compound, system, functional, remark, result
"substrate-free ZrO2 film 5 cation layers thick, cut parallel to the (111) plane of the monoclinic P21/c crystal", "NH groups replacing surface oxygen one for one, 2 per 49 Å² on each face", PBEsol on r²SCAN+rVV10 geometries, not checked against measurements; sensitive to the arrangement of H, absolute vacuum-level difference between the two surfaces 0.00 eV
freestanding (112)-oriented tetragonal Hf0.5Zr0.5O2 (P42/nmc) thin film with a thickness of 8 cation layers, "indexed with a = 3.6 Å, b = 3.6 Å, c = 5.2 Å, alternating Hf/Zr layers, coverage of 3 HCl per 37 Å² surface cell on each side", PBEsol on r²SCAN+rVV10 geometries, not checked against measurements; it may have no barrier to the lower form; sensitive to the arrangement of H; only metastable, absolute vacuum-level difference between the two surfaces 0.02 eV
freestanding (100)-oriented tetragonal HfO2 (P42/nmc) thin film with a thickness of 8 cation layers, "indexing cell 3.6 Å × 3.6 Å × 5.2 Å, H2O uptake of 4 per 37 Å² per side", PBEsol on r²SCAN+rVV10 geometries, not checked against measurements; it may have no barrier to the lower form; some molecules are loosely bound and turn easily; sensitive to the arrangement of H; only metastable, absolute vacuum-level difference between the two surfaces 0.53 eV
suspended 6-cation-layer-thick TiO2 membrane cut parallel to the (001) plane of anatase (I41/amd), "2×2 slab, coverage of 6 H2O per 57 Å² on each face", r²SCAN+rVV10, not checked against measurements; some molecules are loosely bound and turn easily; sensitive to the arrangement of H, absolute vacuum-level difference between the two surfaces 0.07 eV; IP − IP_bare (each from the bulk valence band edge and averaged over both faces) -0.92 eV
"cubic MgO (100) slab model (rock salt, Fm-3m, 8 cation layers, no substrate)", "2×2 slab, coverage of 2 HF per 35 Å² on each face", LDA on r²SCAN+rVV10 geometries, not checked against measurements; sensitive to the arrangement of H, absolute vacuum-level difference between the two surfaces 0.00 eV